Simulation summary

(11-20)-oriented lanthanum lutetium oxide surface (No. 156), film thickness 5.6 Å | DFT-PBE | electron affinity: 1.47 eV